DFT results

| Formula | Space group | System | Theory | Result |
|---|---|---|---|---|
| rhombohedral diantimony tritelluride | - | freestanding sheet, 1 layer thick | LDA | cleavage energy E_cl 0.4 J/m^2 |
| Hf8N5 | #115 | - | PBEsol | mean density of states in a window of roughly ±0.4 eV centred on E_F 0.446 states/eV per atom |
| CoPd | C2/m | (100) surface, 8.7 Å film | PET-OMat-S (machine-learned potential) | surface formation energy 1.5 J/m^2 |
| Na2PdC2 | #164 | neutral V_C, 30-atom supercell | PBEsol | net magnetic moment of the simulation cell (spin only) 1.999 μB; maximum local spin moment 0.404 μB |